Compound  Space group  System  Theory  Remark  Maximum zone-center phonon frequency (no LO-TO splitting) [cm-1]
LaGaSe2  P21/m, #11  -  DFT (r2SCAN)  without LO-TO splitting  227
V2B3  Cmcm  +2% biaxial strain in the (001) plane, other dimensions held  DFT-PBEsol  without LO-TO splitting  914